As6Ba3N8O6 (P-3) by SevenNet-0 (machine-learned potential) → formation enthalpy -0.83 eV/atom
trigonal BaSi2 (P-3m1) by RPA@r2SCAN (remark: doubtful: it includes the strain energy of another functional's geometry) → formation enthalpy -0.38 eV/atom; vs experiment: BaSi2 (Pnma): formation enthalpy = -36.6 kcal/mol (298 K)